amorphous In-Ga-O with In:Ga = 1:2, O atom (bonded to 2 In and 1 Ga; 3.51 Å from the defect) at an O vacancy holding two H (charge +2; as one H on metal and a hydroxyl; the missing O was bonded to 2 In and 1 Ga; nearest metals Ga at 1.9 Å, In at 2.3 Å, In at 2.4 Å, In at 3.4 Å and Ga at 3.5 Å) by LAK on r2SCAN geometries (remark: such values missed their lab check; a learned potential made the glass; includes a lasting rearrangement of the glass) => C_Q (e²qQ/h) of ¹⁷O 5.88 MHz
rhombohedral LaAlO3 [R-3c], N on O's site next to a vacancy of O, charge -1, atom: N with 2 Al at 1.89 to 1.91 Å and 4 La at 2.51 to 2.71 Å, part of the defect by r2SCAN ΔSCF (remark: such values missed their lab check) => N 1s XPS chemical shift vs. N on the O site (q = -1) 0.10 eV, N 1s initial-state CLS vs. N_O (q = -1) 0.19 eV, final-state relaxation contribution to the N 1s BE shift (reference: N on the O sublattice at charge -1) -0.09 eV
pre-reactive complex for gas-phase ligand exchange between GaH$_2$(CH$_3$) and AlH$_3$ to form GaH$_3$ and AlH$_2$(CH$_3$), spin singlet by r2SCAN-D4//ωB97X-D3(BJ) (remark: not checked against measurements) => ΔH(298 K) relative to separated reactants -139.9 kJ/mol
Zn$_2$SnO$_4$ (P$_{4122}$) with 12.5% of the Zn sites occupied by Mo (3.1×10²¹ cm⁻³), periodic supercell, dopant charge state q = 0, site next to 6 O, undoped r2SCAN cell parameters, SOC not included by DFT (r2SCAN) (remark: the same calculation in HSE06 missed its lab check) => c-axis optical effective mass of the undoped host at the same electron density in the rigid-band approximation 0.580 m0, free-carrier optical mass for light polarized perpendicular to c (rigid-band host, equal electron concentration) 0.596 m0
aqueous cleavage of the Si-C bond of Si(OH)2F-CH2SiH3 (a cluster model of SiC or SiCO) by HF with H3O⁺, associative mechanism, not the lowest pathway located, 3 additional explicit waters, preformed etchant complex at 1 mol/L by r2SCAN-D4/SMD//B3LYP-D4 (remark: this method missed its lab check) => Gibbs free energy barrier at 25 °C (largest rise from the reactants or any preceding minimum) 139.5 kJ/mol
a-In–Ga–Zn–O with cation ratio In:Ga:Zn = 5:1:3, In atom (bonded to 5 O; to 6 O without the defect; 2.67 Å from the defect) at interstitial H (charge -1; as a hydroxyl; nearest metals Ga at 2.3 Å, Zn at 2.4 Å, In at 2.7 Å, Zn at 2.8 Å and In at 2.9 Å) by LAK on r2SCAN geometries (remark: such values missed their lab check, which had only other elements; a learned potential made the glass; it may ionize in a larger cell; metals trap two of the electrons, and in HSE06 such forms are almost never as stable as charge +1; includes a lasting rearrangement of the glass; the sign means little, as η is near 1) => C_Q(¹¹⁵In) -189 MHz
anatase TiO$_2$ (I41/amd) doped with H on 1.56% of the O sites (9.1×10²⁰ cm⁻³), periodically repeated neutral dopants, lattice constants fixed at the undoped r2SCAN values, no SOC by LAK on r2SCAN geometries (remark: not checked against measurements) => impurity potential seen by electrons 0.12 eV from E$_C$ at a crystal momentum transfer of 0.66 Å⁻¹ (rms matrix element × V$_{cell}$) 9 eV Å³
cubic RuAl [Pm$\bar{3}$m, cubic], atomic nitrogen adsorbed on the (110) surface, unreconstructed vicinal (5 4 $\bar{1}$), [1$\bar{1}$1] step edges, 10.9 Å wide terraces, linear coverage of one N per 10.3 Å of step, step site with terrace 1 Ru, edge 1 Ru and foot 1 Ru + 1 Al neighbours by r2SCAN+rVV10 on rescaled PBEsol geometries (remark: not checked against measurements; run without spin, though a magnetic state may lie lower) => E − E(most stable terrace site) -0.23 eV
hexagonal TaSi$_2$ [P6$_2$22, hexagonal], vacancy-mediated Ga diffusion, on the Si sublattice, in a pair with one Si vacancy by RPBE on r2SCAN geometries (remark: the same calculation in r2SCAN missed its lab check) => E$_a$ for diffusion at constant c$_v$ 0.72 eV
Ga replacing Si near the interface of Si$_3$N$_4$ on the polar GaN surfaces, depth 5.6 Å in a-Si$_3$N$_4$ from interface 1 with the Ga face (0001) of GaN, site with 4 N neighbours by TASK (remark: one site in one model; a metastable level in HSE06; the glass itself may hold the carrier; includes a wider rearrangement of the stack; involves a charge at which the stack's own anions bond to each other; its depth differs with its charge; the same calculation in HSE06 missed its lab check) => E$_t$ − E$_v$ (+1/0), GaN 0.83 eV
rutile GeO$_2$ [P4$_2$/mnm, tetragonal], Mo replacing Ge (MoGe), charge 0, spin 1, about D2h symmetry, nucleus: O with 3 Ge at 1.87 to 1.92 Å, 3.46 Å from the atom with the most spin, mean of 4 alike by PBEsol on HSE06 geometries => ¹⁷O A$_{iso}$ -5.00 MHz, ¹⁷O anisotropic HFCC A$_{aniso}$ (A∥ = A$_{iso}$ + 2A_aniso) -0.35 MHz, quadrupolar coupling constant χ of oxygen-17 7.79 MHz, site spin magnetisation (Voronoi-cell integration) 0.006 electrons
interstitial O near SiO$_2$ on the (0001) and (000-1) faces of 4H-SiC, d = 0.3 Å into 4H-SiC, interface 1, 4H-SiC (0001) (Si face)/SiO$_2$, q = 0: bonded to 1 C + 1 Si, q = -2: bonded to 2 Si by hybrid DFT (HSE06) (remark: one site in one model; shallow levels aren't counted; the defect moves or rebonds away from this site; its depth differs with its charge) => lowest-formation-energy charge state with the Fermi level at the valence band edge of 4H-SiC 0.00 e, lowest-formation-energy charge state at the 4H-SiC conduction band minimum -2 e
SiH2Cl2 adsorbed on 4H-SiC(000-1), with one H on each top C atom, coverage 1.02 per nm², intact by HSE06-D3//r2SCAN+rVV10 (remark: not checked against measurements) => E$_{ads}$ (negative for stable adsorption) -0.43 eV
lone aluminum adatom at an A step on Al(111) whose edge has bismuth in every second site by transition-state theory on PBEsol with r2SCAN+rVV10's prefactor (remark: the same calculation in r2SCAN+rVV10 missed its lab check on barriers; the adatom is metastable, as it's lower once it enters or rearranges the surface; the added element's arrangement is assumed; the prefactor is assumed, and may be tenfold off; only a scale, as the barrier is under 3 kT) => rate constant k(25 °C) per path for descent of the step by the exchange mechanism 5.7e+11 s⁻¹, rate constant k(100 °C) per path for descent of the step by the exchange mechanism 8.3e+11 s⁻¹, rate constant k(250 °C) per path for descent of the step by the exchange mechanism 1.3e+12 s⁻¹, rate constant k(400 °C) per path for descent of the step by the exchange mechanism 1.6e+12 s⁻¹
chlorine-covered rutile TiO$_2$(110) with 2.6 on-top and 2.6 bridge-site Cl atoms per nm², etch step *TiCl + *O + HF(g) + H2O(g) → *TiCl-F + *O-H + H2O(g) (HF splitting its H-F bond over TiCl and O, with H2O as the proton's relay), A = 1.15 nm² per surface cell by rev-vdW-DF2//r2SCAN+rVV10 (remark: not checked against measurements; includes the strain of a crowded layer; other bonds change too; sensitive to the slab's thickness) => reaction energy ΔE = E(separated products) − E(separated reactants) -1.10 eV
gaseous NbCl4(SMe), name: tetrachloro(methanethiolato)niobium by G0W0@ωB97X-D3(BJ)//ωB97X-D3(BJ) (remark: not checked against measurements) => ionisation energy of occupied level 7, counted from the highest, degenerate levels grouped 13.0 eV, ionisation energy of occupied level 8, counted from the highest, degenerate levels grouped 13.6 eV, ionisation energy of occupied level 9, counted from the highest, degenerate levels grouped 13.8 eV, ionisation energy of occupied level 10, counted from the highest, degenerate levels grouped 14.1 eV, ionisation energy of occupied level 11, counted from the highest, degenerate levels grouped 14.2 eV, ionisation energy of occupied level 12, counted from the highest, degenerate levels grouped 15.5 eV